Relaxed structures from a DFT study of these cases:
- a Ga vacancy with added 3 H near the interface of Al2O3 on GaN(0001)
- a Ga vacancy near the interface of Al2O3 on GaN(0001)

They can include metastable forms and reference structures, such as a clean host or a free molecule. Learned potentials proposed many of the starting structures, and made any amorphous part.

A periodic cell (Al52Ga74H7N75O79), relaxed in r2SCAN:
287
Lattice="11.4785 0 0 -0.4415 11.47 0 -0.3313 -0.3754 23.6772" pbc="T T T"
N 7.852 5.509 0.035
N 0.787 10.096 0.025
N 8.732 2.464 0.099
N 2.525 4.014 0.088
N 10.943 4.801 0.087
N 6.955 8.561 0.142
N 6.535 0.182 0.222
N 0.33 1.697 0.176
N 4.743 6.274 0.16
N 1.678 7.073 0.244
N 3.899 9.374 0.185
N 10.035 7.844 0.293
N 9.145 10.891 0.287
Ga 5.156 1.495 0.661
Ga 2.151 2.202 0.692
Ga 10.469 3.027 0.741
Ga 7.351 3.747 0.66
Ga 4.31 4.479 0.747
Ga 2.537 10.636 0.733
Ga 8.296 0.744 0.843
Ga 1.207 5.252 0.779
Ga 9.571 6.009 0.785
Ga 6.549 6.758 0.764
Ga 3.475 7.579 0.806
Ga 0.335 8.367 0.822
Ga 5.666 9.839 0.815
Ga 10.959 11.348 0.783
Ga 8.674 9.089 0.883
N 5.185 1.456 2.654
N 2.108 2.215 2.661
N 10.499 2.985 2.7
N 7.393 3.74 2.667
N 4.304 4.504 2.711
N 1.22 5.276 2.728
N 9.608 6.024 2.741
N 6.525 6.801 2.726
N 3.433 7.575 2.746
N 2.536 10.637 2.7
N 10.95 11.388 2.725
N 8.285 0.705 2.77
N 0.349 8.345 2.76
N 8.716 9.103 2.803
N 5.646 9.87 2.753
Ga 3.431 0.956 3.322
Ga 0.348 1.71 3.346
Ga 5.639 3.229 3.321
Ga 2.542 3.99 3.344
Ga 7.836 5.51 3.345
Ga 4.758 6.286 3.348
Ga 6.507 0.201 3.358
Ga 8.727 2.497 3.358
Ga 10.937 4.758 3.371
Ga 1.667 7.054 3.374
Ga 10.05 7.812 3.37
Ga 6.951 8.582 3.396
Ga 3.867 9.37 3.351
Ga 0.788 10.13 3.389
Ga 9.178 10.898 3.39
N 6.517 0.198 5.311
N 3.428 0.962 5.285
N 0.349 1.707 5.298
N 8.742 2.481 5.32
N 5.642 3.242 5.287
N 2.538 4.001 5.309
N 10.94 4.759 5.329
N 7.843 5.529 5.301
N 4.754 6.306 5.306
N 1.659 7.054 5.328
N 10.054 7.817 5.322
N 6.962 8.602 5.341
N 3.868 9.372 5.308
N 0.786 10.121 5.336
N 9.185 10.892 5.331
Ga 5.19 1.466 5.935
Ga 7.409 3.748 5.938
Ga 4.311 4.515 5.913
Ga 9.607 6.032 5.944
Ga 6.528 6.81 5.936
Ga 3.426 7.584 5.93
Ga 0.336 8.339 5.937
Ga 5.634 9.887 5.944
Ga 2.546 10.653 5.916
Ga 11.391 -0.068 6.032
Ga 8.295 0.689 5.958
Ga 2.096 2.217 5.955
Ga 10.513 2.969 5.973
Ga 1.219 5.272 5.97
Ga 8.745 9.111 5.957
N -0.075 -0.073 7.928
N 8.283 0.676 7.915
N 5.184 1.48 7.893
N 2.094 2.229 7.925
N 10.523 2.977 7.937
N 7.413 3.752 7.893
N 4.309 4.533 7.867
N 1.212 5.284 7.949
N 9.595 6.024 7.897
N 6.536 6.834 7.884
N 3.418 7.597 7.887
N 0.303 8.251 7.904
N 8.756 9.108 7.911
N 5.62 9.902 7.899
N 2.617 10.701 7.876
H 0.399 9.221 8.216
H 1.648 10.553 8.172
Ga 6.515 0.22 8.546
Ga 8.746 2.457 8.517
Ga 5.64 3.263 8.49
Ga 2.562 4 8.527
Ga 7.834 5.539 8.534
Ga 4.766 6.322 8.473
Ga 6.976 8.641 8.496
Ga 3.867 9.369 8.529
Ga 9.257 10.9 8.549
Ga 3.435 1.006 8.567
Ga 0.343 1.63 8.594
Ga 10.899 4.762 8.565
Ga 1.686 7.065 8.565
Ga 10.009 7.783 8.565
N 5.632 3.28 10.433
N 4.778 6.348 10.398
N 6.998 8.684 10.432
N 6.47 0.267 10.515
N 3.398 0.972 10.539
N 8.738 2.467 10.463
N 2.606 3.984 10.501
N 10.871 4.769 10.549
N 7.804 5.548 10.497
N 1.704 7.022 10.541
N 10.043 7.753 10.517
N 3.872 9.387 10.467
N 9.212 10.907 10.517
N 0.341 1.66 10.628
Ga 7.405 3.739 11.025
Ga 1.223 5.213 11
Ga 5.147 1.558 11.134
Ga 10.467 2.956 11.126
Ga 4.378 4.592 11.061
Ga 6.514 6.888 11.056
Ga 3.485 7.603 11.088
Ga 8.777 9.133 11.082
Ga 5.654 9.925 11.061
N 0.84 9.987 11.075
Ga 8.278 0.69 11.164
Ga 2.09 2.244 11.2
Ga 0.303 8.141 11.23
Ga 2.636 10.658 11.194
Ga -0.126 -0.126 11.313
Ga 9.511 6.025 11.277
H 0.838 9.994 12.108
H 8.29 0.641 12.699
O 1.156 5.038 12.834
O 6.599 7.408 12.815
O 4.739 2.096 12.948
O 7.347 3.402 12.86
O 4.795 4.838 12.904
O 3.865 7.518 12.888
O 9.084 9.009 12.913
O 5.349 9.956 12.88
O 1.878 2.47 13.115
O 10.412 3.02 13.054
O 8.995 6.16 13.112
O 2.617 10.935 13.102
O 0.227 7.904 13.16
O -0.312 10.856 13.194
Al 5.703 3.449 13.748
Al 8.156 7.708 13.659
Al 0.517 3.609 13.803
Al 5.323 8.338 13.813
Al 8.761 2.912 13.888
Al 3.992 6.082 13.931
Al 0.836 6.417 13.911
Al 4.196 10.787 13.968
Al 3.331 2.222 14.114
Al 10.554 9.256 14.093
Al 1.577 -0.2 14.371
O 8.669 1.331 14.734
O -0.372 5.412 14.719
O 2.407 6.224 14.777
O 5.516 0.49 14.947
Al 9.33 5.766 14.915
O 6.97 8.617 14.861
O 4.149 3.599 14.969
O 5.104 6.84 15.035
O 4.252 9.36 14.997
O 9.603 7.671 15.092
O 3.058 0.811 15.194
O 0.426 0.888 15.228
O 6.691 2.983 15.207
O 9.022 4.017 15.189
O 0.747 9.723 15.246
O 9.454 10.259 15.254
Al 10.154 0.517 15.384
O 0.869 3.433 15.537
Al 7.029 1.157 15.565
O 7.522 5.919 15.633
Al 7.979 9.614 15.969
Al 6.509 7.299 16.131
Al 7.493 4.212 16.309
Al 4.485 0.847 16.498
Al -0.118 4.817 16.456
Al 2.351 6.43 16.547
O 7.235 11.077 16.538
Al 0.538 2.015 16.697
Al 4.342 3.946 16.713
Al 4.028 9.109 16.689
O 10.277 1.369 16.904
O 9.741 5.769 16.935
O 2.512 8.179 16.858
Al 0.985 9.189 16.9
O 0.729 6.232 16.989
Al 9.647 7.55 17.025
O 7.98 8.233 17.094
O 6.138 1.425 17.165
O 3.811 2.363 17.284
O 5.31 8.021 17.343
O 5.924 4.509 17.351
O 3.263 5.2 17.417
O 10.798 8.861 17.417
O 3.946 10.742 17.426
O -0.218 3.492 17.679
O 8.476 3.786 17.797
Al 7.144 0.372 18.063
O 1.488 1.414 18.135
Al 9.591 2.466 18.084
O 1.562 9.892 18.483
Al 9.075 5.333 18.68
O 8.469 1.187 18.785
Al 3.269 2.33 18.963
O 9.719 7.202 18.98
Al 5.063 7.666 19.067
Al 10.26 9.283 19.096
Al 1.504 -0.001 19.224
Al 5.888 4.636 19.178
O 5.885 10.791 19.223
O 2.098 3.682 19.344
O 8.664 10.098 19.328
Al 4.07 10.657 19.344
O -0.649 11 19.298
Al 2.919 5.309 19.372
O 4.642 6.006 19.43
O 3.736 8.813 19.389
Al 0.268 3.444 19.464
O 1.679 6.646 19.476
O 3.386 0.614 19.595
O 10.539 2.146 19.613
O 10.642 4.929 19.613
Al 1.934 8.449 19.644
Al 9.833 0.47 19.69
O 4.788 3.282 19.663
O 7.526 5.218 19.691
Al -0.189 6.656 19.815
O 6.488 8.094 19.932
Al 7.093 9.691 19.857
O 0.11 8.509 20.066
O 1.563 -0.263 21.136
O 6.709 2.076 21.339
O 0.538 3.607 21.349
O 3.038 5.13 21.304
O 3.967 10.622 21.31
O 9.282 0.604 21.421
Al 5.227 2.947 21.543
O 5.799 4.774 21.532
O 2.033 8.668 21.462
O 3.397 2.29 21.551
O 8.931 3.858 21.586
Al 7.592 5.136 21.633
O 10.815 6.368 21.583
O 7.222 9.758 21.627
Al 3.159 0.464 21.667
O 8.021 6.926 21.718
O 4.816 7.649 21.734
O 10.014 9.271 21.734
Al 0.461 9.599 21.752
Al 8.331 2.129 21.882
Al 2.233 3.644 21.883
Al 10.588 4.548 21.85
Al 6.623 8.068 21.879
Al 4.47 5.898 21.972
Al 3.656 9.011 22.011
Al 9.626 7.538 22.145
Al 8.742 10.468 22.151
H -0.017 1.304 22.831
H 6.242 -0.219 22.878
H 1.334 6.726 22.901
N 3.088 0.518 23.643
N 5.253 2.876 23.646

A periodic cell (Al52Ga74H7N75O79), relaxed in r2SCAN:
287
Lattice="11.4785 0 0 -0.4415 11.47 0 -0.3313 -0.3754 23.6772" pbc="T T T"
N 7.85 5.513 0.036
N 0.783 10.101 0.026
N 8.728 2.469 0.1
N 2.521 4.019 0.09
N 10.94 4.807 0.09
N 6.952 8.563 0.143
N 6.529 0.186 0.221
N 0.325 1.702 0.181
N 4.739 6.276 0.161
N 1.674 7.077 0.243
N 3.896 9.377 0.185
N 10.033 7.848 0.291
N 9.141 10.895 0.29
Ga 5.151 1.499 0.661
Ga 2.148 2.207 0.692
Ga 10.463 3.035 0.743
Ga 7.347 3.754 0.663
Ga 2.533 10.639 0.733
Ga 8.289 0.749 0.84
Ga 4.305 4.483 0.751
Ga 1.204 5.258 0.785
Ga 9.569 6.016 0.79
Ga 6.545 6.76 0.766
Ga 3.47 7.581 0.807
Ga 0.332 8.371 0.823
Ga 5.663 9.841 0.813
Ga 10.955 11.352 0.785
Ga 8.672 9.089 0.883
N 5.178 1.464 2.654
N 2.103 2.225 2.663
N 10.491 2.999 2.703
N 7.387 3.751 2.67
N 4.299 4.51 2.714
N 1.216 5.287 2.733
N 9.605 6.037 2.746
N 6.52 6.806 2.728
N 3.427 7.579 2.745
N 2.533 10.643 2.702
N 10.943 11.397 2.732
N 8.275 0.716 2.769
N 0.347 8.353 2.758
N 8.713 9.106 2.804
N 5.645 9.875 2.751
Ga 3.425 0.963 3.321
Ga 0.342 1.727 3.333
Ga 5.634 3.237 3.325
Ga 3.866 9.371 3.348
Ga 6.497 0.206 3.356
Ga 8.72 2.509 3.357
Ga 2.536 4.002 3.35
Ga 10.933 4.774 3.379
Ga 7.835 5.521 3.352
Ga 4.753 6.293 3.352
Ga 1.661 7.067 3.391
Ga 10.056 7.824 3.389
Ga 6.948 8.586 3.398
Ga 0.785 10.13 3.39
Ga 9.162 10.903 3.374
N 6.504 0.205 5.311
N 3.419 0.972 5.285
N 0.337 1.731 5.295
N 8.732 2.494 5.321
N 5.637 3.247 5.292
N 2.529 4.01 5.316
N 10.936 4.778 5.337
N 7.845 5.541 5.308
N 4.751 6.311 5.308
N 1.654 7.074 5.336
N 10.063 7.839 5.334
N 6.96 8.608 5.342
N 3.869 9.372 5.301
N 0.779 10.141 5.339
N 9.162 10.905 5.323
Ga 11.369 -0.049 5.918
Ga 8.274 0.706 5.946
Ga 5.178 1.474 5.94
Ga 7.401 3.765 5.942
Ga 4.305 4.522 5.917
Ga 6.523 6.815 5.94
Ga 3.42 7.587 5.942
Ga 5.631 9.889 5.946
Ga 2.552 10.655 5.902
Ga 2.092 2.228 5.955
Ga 10.5 2.996 5.968
Ga 1.216 5.297 5.988
Ga 9.609 6.06 5.964
Ga 0.342 8.359 6.047
Ga 8.743 9.111 5.963
N 11.298 0.003 7.878
N 8.261 0.699 7.908
N 5.156 1.472 7.9
N 2.083 2.219 7.93
N 10.51 2.977 7.938
N 7.402 3.762 7.898
N 4.305 4.527 7.868
N 9.597 6.052 7.915
N 6.529 6.832 7.887
N 3.42 7.591 7.895
N 8.758 9.113 7.917
N 5.639 9.901 7.9
N 2.638 10.672 7.859
N 1.216 5.284 7.963
N 0.349 8.368 7.955
H 1.738 10.264 8.116
H -0.027 10.689 8.148
Ga 8.726 2.478 8.527
Ga 5.628 3.259 8.496
Ga 2.559 4.009 8.533
Ga 7.842 5.557 8.542
Ga 4.757 6.319 8.477
Ga 6.982 8.627 8.502
Ga 3.895 9.351 8.532
Ga 6.491 0.222 8.55
Ga 3.406 0.974 8.584
Ga 0.341 1.712 8.626
Ga 10.898 4.787 8.567
Ga 1.635 7.128 8.563
Ga 10.115 7.838 8.57
Ga 9.132 10.896 8.568
H 0.784 9.838 9.726
N 5.622 3.272 10.438
N 4.774 6.343 10.403
N 6.986 8.685 10.437
N 6.463 0.266 10.516
N 8.729 2.466 10.468
N 2.596 3.987 10.505
N 7.802 5.55 10.504
N 10.06 7.767 10.541
N 3.848 9.39 10.474
N 9.206 10.908 10.515
N 3.376 0.95 10.553
N 0.332 1.652 10.628
N 10.867 4.767 10.55
N 1.688 7.046 10.568
N 0.793 10.009 10.736
Ga 7.395 3.744 11.029
Ga 1.217 5.234 10.998
Ga 5.129 1.547 11.134
Ga 10.458 2.96 11.131
Ga 4.37 4.589 11.064
Ga 6.508 6.887 11.061
Ga 3.475 7.597 11.088
Ga 8.771 9.122 11.083
Ga 5.632 9.924 11.065
Ga 8.268 0.69 11.173
Ga 2.086 2.247 11.201
Ga 2.564 10.626 11.222
Ga -0.106 -0.166 11.321
Ga 9.515 6.039 11.273
Ga 0.312 8.198 11.299
H 8.287 0.626 12.705
O 1.15 5.03 12.834
O 6.596 7.408 12.819
O 4.729 2.082 12.949
O 7.338 3.395 12.861
O 4.791 4.83 12.909
O 3.868 7.517 12.889
O 9.081 9.006 12.915
O 5.336 9.962 12.885
O 1.872 2.462 13.11
O 10.406 3.013 13.054
O 8.993 6.156 13.115
O -0.254 10.78 13.116
O 2.588 10.887 13.092
O 0.236 7.905 13.187
Al 5.695 3.438 13.749
Al 8.154 7.705 13.659
Al 0.514 3.6 13.797
Al 5.319 8.342 13.815
Al 8.754 2.913 13.887
Al 3.997 6.083 13.93
Al 0.841 6.404 13.916
Al 4.176 10.789 13.972
Al 3.322 2.214 14.114
Al 10.568 9.243 14.078
Al 1.128 11.229 14.325
O 8.666 1.331 14.73
O -0.372 5.405 14.722
O 2.411 6.213 14.778
O 5.521 0.481 14.947
Al 9.329 5.764 14.915
O 6.968 8.617 14.861
O 4.145 3.583 14.97
O 5.103 6.841 15.039
O 4.243 9.359 14.999
O 9.6 7.665 15.094
O 3.068 0.779 15.168
O 0.418 0.872 15.176
O 6.689 2.979 15.209
O 9.019 4.015 15.189
O 0.735 9.713 15.243
O 9.459 10.258 15.228
Al 10.149 0.513 15.374
O 0.871 3.42 15.529
Al 7.03 1.152 15.563
O 7.52 5.917 15.641
Al 7.989 9.611 15.958
Al 6.509 7.3 16.132
Al 7.492 4.208 16.311
Al 4.489 0.836 16.494
Al -0.118 4.809 16.455
Al 2.354 6.423 16.547
O 7.25 11.075 16.534
Al 0.545 1.996 16.674
Al 4.343 3.936 16.711
Al 4.025 9.103 16.69
O 10.289 1.359 16.893
O 9.742 5.764 16.936
O 2.509 8.173 16.857
Al 0.981 9.184 16.897
O 0.733 6.22 16.989
Al 9.644 7.545 17.024
O 7.981 8.236 17.093
O 6.141 1.414 17.165
O 3.812 2.351 17.279
O 5.309 8.02 17.346
O 5.924 4.499 17.352
O 3.265 5.191 17.417
O 10.795 8.857 17.416
O 3.945 10.736 17.427
O -0.215 3.48 17.672
O 8.48 3.777 17.796
Al 7.153 0.364 18.06
O 1.49 1.393 18.108
Al 9.603 2.459 18.075
O 1.56 9.885 18.481
Al 9.076 5.326 18.677
O 8.478 1.182 18.777
Al 3.275 2.325 18.959
O 9.716 7.198 18.98
Al 5.061 7.664 19.068
Al 10.258 9.278 19.095
Al 1.503 -0.005 19.216
Al 5.888 4.633 19.178
O 5.887 10.789 19.221
O 2.097 3.671 19.339
O 8.663 10.095 19.332
Al 4.07 10.655 19.343
O -0.65 10.995 19.298
Al 2.918 5.303 19.37
O 4.641 6.003 19.43
O 3.734 8.811 19.391
Al 0.268 3.442 19.461
O 1.679 6.641 19.476
O 3.383 0.612 19.594
O 10.547 2.139 19.609
O 10.643 4.926 19.607
Al 1.932 8.445 19.644
Al 9.835 0.467 19.692
O 4.786 3.28 19.661
O 7.526 5.213 19.689
Al -0.191 6.653 19.814
O 6.486 8.093 19.934
Al 7.092 9.688 19.858
O 0.107 8.505 20.066
O 1.562 -0.263 21.134
O 6.707 2.077 21.341
O 0.537 3.608 21.348
O 3.038 5.126 21.301
O 3.965 10.623 21.31
O 9.28 0.605 21.421
Al 5.225 2.947 21.545
O 5.798 4.773 21.532
O 2.03 8.668 21.462
O 3.396 2.29 21.553
O 8.931 3.859 21.586
Al 7.591 5.137 21.632
O 10.811 6.366 21.58
O 7.219 9.758 21.629
Al 3.156 0.464 21.666
O 8.019 6.926 21.718
O 4.813 7.648 21.735
O 10.012 9.272 21.735
Al 0.459 9.601 21.751
Al 8.328 2.131 21.883
Al 2.231 3.644 21.885
Al 10.587 4.548 21.853
Al 6.62 8.068 21.881
Al 4.468 5.898 21.972
Al 3.653 9.011 22.01
Al 9.624 7.538 22.143
Al 8.739 10.469 22.152
H -0.023 1.308 22.836
H 6.235 -0.215 22.876
H 1.33 6.728 22.9
N 3.083 0.521 23.644
N 5.25 2.88 23.648

A periodic cell (Al52Ga74H7N75O79), relaxed in r2SCAN:
287
Lattice="11.4785 0 0 -0.4415 11.47 0 -0.3313 -0.3754 23.6772" pbc="T T T"
N 7.843 5.511 0.026
N 0.781 10.098 0.031
N 8.724 2.466 0.09
N 2.519 4.014 0.078
N 10.935 4.801 0.072
N 4.736 6.276 0.15
N 6.948 8.563 0.138
N 6.528 0.183 0.214
N 0.322 1.694 0.182
N 1.67 7.075 0.244
N 3.892 9.377 0.183
N 10.03 7.845 0.293
N 9.143 10.895 0.291
Ga 5.15 1.497 0.653
Ga 2.148 2.203 0.681
Ga 10.459 3.031 0.729
Ga 7.342 3.749 0.65
Ga 4.303 4.482 0.739
Ga 2.531 10.637 0.737
Ga 8.286 0.748 0.835
Ga 1.199 5.248 0.765
Ga 9.563 6.005 0.771
Ga 6.54 6.76 0.756
Ga 3.471 7.581 0.799
Ga 0.329 8.369 0.823
Ga 5.658 9.842 0.811
Ga 10.956 11.346 0.795
Ga 8.664 9.09 0.875
N 5.177 1.46 2.643
N 2.103 2.219 2.65
N 10.485 2.993 2.69
N 7.382 3.743 2.656
N 4.298 4.51 2.702
N 1.21 5.27 2.714
N 9.594 6.021 2.727
N 6.514 6.807 2.719
N 3.424 7.579 2.738
N 5.636 9.875 2.748
N 2.52 10.637 2.712
N 8.273 0.711 2.764
N 0.339 8.34 2.773
N 8.704 9.106 2.797
N 10.952 11.383 2.754
Ga 3.426 0.962 3.322
Ga 0.344 1.733 3.324
Ga 5.628 3.233 3.316
Ga 2.54 3.992 3.334
Ga 7.819 5.511 3.334
Ga 4.748 6.293 3.348
Ga 10.029 7.806 3.349
Ga 6.492 0.205 3.357
Ga 8.714 2.505 3.35
Ga 10.927 4.766 3.364
Ga 1.667 7.042 3.356
Ga 6.937 8.586 3.396
Ga 3.859 9.373 3.359
Ga 0.788 10.106 3.397
Ga 9.158 10.901 3.373
N 6.499 0.206 5.309
N 3.446 1.012 5.268
N 0.337 1.784 5.28
N 8.727 2.494 5.314
N 5.636 3.258 5.278
N 2.547 3.995 5.297
N 10.927 4.789 5.326
N 7.806 5.527 5.289
N 4.738 6.322 5.302
N 1.675 7.008 5.298
N 9.99 7.792 5.292
N 6.956 8.612 5.338
N 3.858 9.381 5.301
N 9.16 10.908 5.321
N 0.817 10.312 5.372
Ga 11.319 0.056 5.931
Ga 7.386 3.754 5.943
Ga 4.312 4.53 5.918
Ga 6.508 6.822 5.94
Ga 8.261 0.707 5.953
Ga 5.19 1.495 5.953
Ga 2.108 2.226 5.964
Ga 10.486 3.014 5.968
Ga 1.236 5.22 5.988
Ga 9.54 6.003 5.96
Ga 3.417 7.605 5.954
Ga 8.731 9.12 5.969
Ga 5.624 9.89 5.963
Ga 2.657 10.74 6.02
Ga 0.216 7.913 6.073
H 0.739 9.729 6.218
N 11.322 0.023 7.875
N 8.281 0.691 7.909
N 5.181 1.502 7.901
N 2.098 2.232 7.927
N 10.508 2.986 7.931
N 7.406 3.762 7.894
N 4.312 4.543 7.865
N 9.573 6.033 7.904
N 6.528 6.837 7.883
N 3.413 7.605 7.894
N 0.297 8.242 7.883
N 8.757 9.111 7.912
N 5.631 9.899 7.906
N 2.585 10.7 7.89
N 1.222 5.269 7.955
H 0.139 10.815 8.098
Ga 6.489 0.223 8.543
Ga 8.728 2.475 8.526
Ga 5.63 3.269 8.501
Ga 2.575 4.004 8.537
Ga 7.824 5.551 8.546
Ga 4.751 6.341 8.476
Ga 6.967 8.639 8.503
Ga 3.803 9.424 8.52
Ga 3.407 0.928 8.57
Ga 0.358 1.734 8.621
Ga 10.897 4.79 8.565
Ga 1.654 7.117 8.564
Ga 10.07 7.817 8.579
Ga 9.168 10.89 8.568
H 0.888 9.929 9.687
N 5.629 3.287 10.441
N 4.776 6.355 10.401
N 6.991 8.692 10.436
N 6.471 0.274 10.513
N 8.734 2.474 10.466
N 2.603 4.001 10.506
N 10.87 4.776 10.544
N 7.804 5.557 10.505
N 10.061 7.774 10.536
N 3.85 9.401 10.478
N 9.218 10.913 10.511
N 3.388 0.969 10.559
N 0.341 1.668 10.621
N 1.691 7.054 10.555
N 0.81 10.025 10.705
Ga 7.4 3.75 11.031
Ga 1.221 5.243 10.993
Ga 5.134 1.557 11.128
Ga 10.464 2.966 11.126
Ga 4.376 4.602 11.065
Ga 6.51 6.896 11.059
Ga 3.481 7.615 11.082
Ga 8.772 9.133 11.082
Ga 5.629 9.931 11.053
Ga 8.275 0.693 11.166
Ga 2.099 2.255 11.196
Ga 2.574 10.646 11.214
Ga -0.087 -0.158 11.301
Ga 9.519 6.045 11.272
Ga 0.322 8.223 11.27
H 8.307 0.634 12.699
O 1.148 5.04 12.828
O 6.6 7.408 12.819
O 7.347 3.405 12.863
O 4.797 4.84 12.908
O 3.868 7.52 12.887
O 9.084 9.011 12.91
O 5.349 9.963 12.88
O 4.74 2.093 12.951
O 1.879 2.474 13.108
O 10.412 3.022 13.05
O 8.998 6.162 13.111
O -0.242 10.784 13.1
O 2.596 10.9 13.095
O 0.239 7.917 13.164
Al 5.7 3.448 13.747
Al 8.158 7.71 13.656
Al 0.523 3.605 13.79
Al 5.322 8.344 13.808
Al 8.763 2.919 13.884
Al 3.996 6.088 13.929
Al 0.839 6.418 13.904
Al 4.187 10.789 13.96
Al 3.33 2.221 14.11
Al 10.576 9.255 14.062
Al 1.135 11.238 14.317
O 8.667 1.338 14.728
O -0.369 5.423 14.723
O 2.407 6.222 14.774
O 5.52 0.484 14.943
Al 9.331 5.77 14.91
O 6.971 8.62 14.859
O 4.145 3.597 14.968
O 5.103 6.845 15.039
O 4.247 9.362 14.992
O 9.599 7.669 15.091
O 3.064 0.797 15.174
O 0.418 0.877 15.167
O 6.688 2.985 15.209
O 9.024 4.021 15.187
O 0.738 9.72 15.236
O 9.463 10.263 15.218
Al 10.15 0.518 15.368
O 0.867 3.427 15.526
Al 7.029 1.158 15.558
O 7.522 5.921 15.64
Al 7.994 9.615 15.951
Al 6.51 7.305 16.128
Al 7.494 4.213 16.308
Al 4.487 0.84 16.486
Al -0.118 4.814 16.45
Al 2.351 6.426 16.543
O 7.253 11.079 16.527
Al 0.546 2 16.666
Al 4.345 3.942 16.707
Al 4.026 9.106 16.682
O 10.293 1.36 16.889
O 9.743 5.768 16.937
O 2.509 8.177 16.853
Al 0.983 9.19 16.889
O 0.736 6.217 17
Al 9.644 7.549 17.017
O 7.984 8.243 17.091
O 6.14 1.415 17.161
O 3.814 2.357 17.275
O 5.31 8.024 17.343
O 5.925 4.505 17.351
O 3.267 5.197 17.416
O 10.798 8.858 17.41
O 3.944 10.738 17.422
O -0.217 3.484 17.669
O 8.481 3.779 17.794
Al 7.152 0.365 18.053
O 1.492 1.4 18.106
Al 9.603 2.46 18.07
O 1.561 9.888 18.477
Al 9.076 5.329 18.673
O 8.478 1.181 18.772
Al 3.27 2.326 18.95
O 9.719 7.201 18.979
Al 5.061 7.668 19.064
Al 10.26 9.28 19.088
Al 1.503 -0.003 19.211
Al 5.886 4.636 19.175
O 5.888 10.79 19.216
O 2.097 3.674 19.336
O 8.666 10.095 19.334
Al 4.07 10.657 19.336
O -0.649 10.997 19.29
Al 2.916 5.306 19.363
O 4.64 6.007 19.432
O 3.733 8.814 19.391
Al 0.268 3.44 19.453
O 1.679 6.645 19.477
O 3.381 0.612 19.59
O 10.545 2.139 19.604
O 10.64 4.925 19.614
Al 1.931 8.449 19.641
Al 9.835 0.467 19.686
O 4.784 3.281 19.657
O 7.525 5.219 19.685
Al -0.189 6.656 19.81
O 6.485 8.095 19.933
Al 7.093 9.691 19.855
O 0.107 8.51 20.064
O 1.559 -0.263 21.132
O 6.703 2.072 21.333
O 0.536 3.603 21.341
O 3.035 5.125 21.296
O 3.966 10.624 21.306
O 9.282 0.605 21.417
O 3.395 2.287 21.548
Al 5.222 2.945 21.534
O 5.796 4.773 21.524
O 2.028 8.669 21.462
O 8.925 3.857 21.578
Al 7.588 5.138 21.623
O 10.813 6.37 21.579
O 7.222 9.76 21.627
Al 3.155 0.462 21.66
O 8.019 6.928 21.717
O 4.812 7.651 21.733
O 10.015 9.273 21.74
Al 0.457 9.6 21.748
Al 10.584 4.547 21.83
Al 8.325 2.129 21.873
Al 2.23 3.641 21.872
Al 6.619 8.07 21.875
Al 4.466 5.899 21.959
Al 3.652 9.014 22.006
Al 9.624 7.539 22.141
Al 8.742 10.471 22.151
H -0.029 1.288 22.837
H 6.235 -0.219 22.87
H 1.322 6.733 22.901
N 3.081 0.516 23.641
N 5.246 2.877 23.637
